## low-density amorphous structure of InGaZnO$_4$ at 5.24 grams per cubic centimetre, Ga atom (bonded to 4 O; 3.42 Å from the defect) at interstitial H (charge -1; as a hydroxyl; nearest metals Ga at 2.5 Å, Ga at 2.7 Å, In at 2.7 Å, Ga at 3.3 Å and Zn at 3.3 Å)
DFT (r2SCAN) results
remark: not checked against measurements; a learned potential made the glass; metals trap two of the electrons, and in HSE06 such forms are almost never as stable as charge +1; includes a lasting rearrangement of the glass; without the cell's charged background, about 0.2 eV higher per unit of positive charge; with the core hole its sign may differ
initial-state Ga 1s core-level binding energy shift relative to the Ga average in the defect-free film: -0.01 eV
defect-induced initial-state shift in the Ga 1s binding energy of the same atom: -0.01 eV